With HISS, we obtain for a ruthenium interstitial defect in 4H-SiC (M_tot = 1 μ_B at q = +1, M_tot = 0 μ_B at q = 0, metastable state at q = 0) (remark: one charge is never the lowest (negative U); a lower electronic state was found; such values missed their lab check) a Franck–Condon shift dFC in charge state +1, from the geometry of charge state 0 of 0.88 eV, a dimensionless Huang–Rhys coupling constant S for the defect relaxing in charge state +1 from its charge 0 geometry of 31, an effective vibrational energy ħΩ of the charge +1 state along the +1/0 configuration coordinate of 26 meV, a Franck–Condon shift dFC in charge state 0, from the geometry of charge state +1 of 0.65 eV, a dimensionless Huang–Rhys coupling constant S for the defect relaxing in charge state 0 from its charge +1 geometry of 21 and an effective vibrational energy ħΩ of the charge 0 state along the +1/0 configuration coordinate of 27 meV.
Calculations on a mercury substitutional on aluminum in wurtzite AlN (charge 0, spin 1/2, about C3v symmetry, nucleus: N with 3 Al at 1.89 Å and 1 Hg at 2.27 Å, with the most spin) with HSE06 yield a smallest-magnitude principal value of the ¹⁴N hyperfine tensor of -10.6 MHz, a ¹⁴N HFC principal value Aii (second largest in magnitude) of -10.6 MHz, a ¹⁴N HFC tensor principal value of greatest magnitude of 69.6 MHz and a core spin-polarisation contribution to the ¹⁴N Fermi contact term of -26.8 MHz.